Q: What does DFT (PBEsol) give for Ba2Cd2Au4ZnAg (space group C222)?
A: The lowest Γ-point phonon frequency excluding acoustic modes (imaginary reported as negative) is 27.57 cm-1.

Q: What does rev-vdW-DF2 give for PbF4 (space group I4/mmm) (biaxially strained by +1.5% in the (001) plane)?
A: The lowest Γ-point phonon frequency excluding acoustic modes (imaginary reported as negative) is 106.6 cm-1.

Q: What does HSE06+D3(BJ) give for 1T-PtTe2?
A: The lowest Γ-point phonon frequency excluding acoustic modes (imaginary reported as negative) is 116.7 cm-1.

Task: estimate the PET-OMat-S (machine-learned potential) result for Nb2CN (space group P3m1).
Answer: lowest Γ-point phonon frequency excluding acoustic modes (imaginary reported as negative) 119.4 cm-1

Q: What does DFT (PBEsol) give for Cu4P (space group I4/m) (at the lattice parameters of Cu4As)?
A: The lowest Γ-point phonon frequency excluding acoustic modes (imaginary reported as negative) is 54.11 cm-1.

Task: estimate the DFT (PBEsol) result for beta-BaZrF6.
Answer: lowest Γ-point phonon frequency excluding acoustic modes (imaginary reported as negative) 29.27 cm-1, average ε_∞ 2.604 and directionally averaged long-wavelength refractive index 1.614

Task: estimate the rev-vdW-DF2 result for CuAu-ordered CuAlSe2.
Answer: lowest Γ-point phonon frequency excluding acoustic modes (imaginary reported as negative) 36.55 cm-1

Q: What does DFT (PBEsol) give for L12 Ni3Co (space group Pm-3m)?
A: The lowest Γ-point phonon frequency excluding acoustic modes (imaginary reported as negative) is 212.3 cm-1.